{"formula": "Cl atom elimination from PtOCl upon gas-phase electron capture to leave the PtO⁻ anion", "xc": "r2SCAN-D4//ωB97X-D3(BJ)", "remark": "not checked against measurements; a ground state's spin is unsure", "thermochemical threshold at 0 K [eV]": 1.44}